Simulation summary

| formula | symmetry | case | method | volume [Å^3/atom] |
|---|---|---|---|---|
| BaSrNi2S6 | P-3m1 | (2,2) superlattice | MACE-MPA-0 (machine-learned potential) | 21 |